1. interstitial O near the interface of SiO2 on the polar faces of 4H-SiC, 7.2 Å into the 4H-SiC from interface 1, the Si face, (0001), of 4H-SiC against SiO2, bonded to 1 C + 2 Si at charge +2, bonded to 4 Si at charge -2: HSE06 (remark: one site in one model; its depth differs with its charge; this method missed its lab check) C-13 Fermi contact hyperfine constant A_iso of the most spin-polarized atom, charge state +1 74.2 MHz
2. near-interfacial Si-site C in the Al2O3/4H-SiC(0001) system, SiC side of interface 2 between C-face 4H-SiC(000-1) and Al2O3, depth 0.6 Å, site with bonds to 4 C: HSE06 (remark: one site in one model; this method missed its lab check) C-13 Fermi contact hyperfine constant A_iso of the most spin-polarized atom, charge state -1 111.8 MHz
3. C on O's site with added H near the interface of amorphous SiO2 on amorphous InGaZnO4, 6.7 Å into the amorphous InGaZnO4 from interface 2: HSE06 (remark: one site in one model; this method missed its lab check) C-13 Fermi contact hyperfine constant A_iso of the most spin-polarized atom, charge state +4 111.5 MHz
4. defect complex of C_O and H near the interface of amorphous Al2O3 on amorphous InGaZnO4, d_int = 3.5 Å (in a-InGaZnO4, from interface #2): HSE06 (remark: one site in one model; this method missed its lab check) C-13 Fermi contact hyperfine constant A_iso of the most spin-polarized atom, charge state +2 32.1 MHz